Simulation summary

1. RhPdZnGe (space group P4mm): DFT (PBEsol) bulk resistivity × MFP, c direction 19.19 10⁻¹⁶ Ω m²
2. ZrS3 (zirconium trisulfide) (space group P2_1/m), -1.5% uniaxial strain along [010]: GFN1-xTB (tight binding) (remark: doubtful: it relaxed to a cell whose proportions differ from the given one's by over 8%) cell volume per atom 18.9 Å³ per atom
3. Cd3HgSe3Te (space group P3m1): r2SCAN meta-GGA (remark: doubtful) lattice thermal conductivity parallel to c (300 K) 1.021 W/mK
4. CoNiTe2O2 (space group P4mm): DFT (PBEsol) density of states N(E) averaged over approximately EF ± 0.2 eV 0.646 states/eV per atom, spin polarization near the Fermi level 4.79 %, polycrystalline shear modulus in the Voigt-Reuss-Hill approximation 21.64 GPa, Hill-averaged Young's modulus 60.71 GPa, elastic stiffness coefficient c11 218.3 GPa, elastic stiffness coefficient c12 76.46 GPa
5. TiRhCo4 (space group F-43m): MACE-MPA-0 (machine-learned potential) minimum optical phonon frequency ω_min at the Γ point (imaginary modes negative) 89.25 cm-1
6. IrAuSn4 (space group P4/mmm): DFT (PBEsol) K0 98 GPa
7. La6AsP3Se2 (space group C2), +0.8% biaxial strain in the (100) plane: r2SCAN meta-GGA longest La bond length in the first coordination shell 3.141 Å, strain along the (100) plane normal -0.722 %
8. CaIrGaSi (space group R3m): optB88-vdW cell volume per atom 20.0 Å³ per atom